First-principles data

Ba1 Co8 Fe1 Si4 (space group I4/mcm) was studied in r2SCAN, where its crystallographic density Dx equals 7.15 g/cm3, its decomposition energy (negative if stable) equals 137 meV/atom, its E_coh per atom equals 4.72 eV atom⁻¹ and its density of states at the Fermi energy equals 0.46 per eV per atom.
In2 Nb1 Ru1 Sn3 (space group P-421m) was studied in r2SCAN, where its crystallographic density Dx equals 8.39 g/cm3, its decomposition energy (negative if stable) equals 126 meV/atom, its E_coh per atom equals 3.95 eV atom⁻¹ and its density of states at the Fermi energy equals 0.49 per eV per atom.
Within r2SCAN+rVV10, PtIn2GeS5 (space group P-1) is found to have a crystallographic density Dx of 5.76 g/cm3, a decomposition energy (negative if stable) of 36 meV/atom and an E_coh per atom of 4.07 eV atom⁻¹.
Fe6Cu2Al (space group R-3) was studied in r2SCAN, where its crystallographic density Dx equals 7.64 g/cm3, its decomposition energy (negative if stable) equals 117 meV/atom, its E_coh per atom equals 4.35 eV atom⁻¹ and its density of states at the Fermi energy equals 0.71 per eV per atom.
Within r2SCAN+U, Ni2 O5 Zn2 (space group C2/m) is found to have a crystallographic density Dx of 6.15 g/cm3, a decomposition energy (negative if stable) of 52 meV/atom and a density of states at the Fermi energy of 0.17 per eV per atom.
Be6P3N (space group P1) was studied in r2SCAN, where its crystallographic density Dx equals 2.10 g/cm3, its decomposition energy (negative if stable) equals 94 meV/atom and its E_coh per atom equals 4.23 eV atom⁻¹.
Au1 Ge1 V2 (space group P4) was studied in r2SCAN, where its crystallographic density Dx equals 10.14 g/cm3, its decomposition energy (negative if stable) equals 100 meV/atom, its E_coh per atom equals 4.39 eV atom⁻¹ and its density of states at the Fermi energy equals 0.49 per eV per atom.
B1 Ir2 Sc6 (space group P21/c) was studied in r2SCAN, where its crystallographic density Dx equals 6.49 g/cm3, its decomposition energy (negative if stable) equals 70 meV/atom, its E_coh per atom equals 5.66 eV atom⁻¹ and its density of states at the Fermi energy equals 0.74 per eV per atom.